rhombohedral TiBiRu₂O₆ (R3, no. 146) by WC → net magnetic moment μ 0.1 μB per atom